Calculated properties

Q: What does PW91 give for half-Heusler PtLuSb (remark: without LO-TO splitting)?
A: The maximum zone-center phonon frequency (no LO-TO splitting) is 139 cm-1.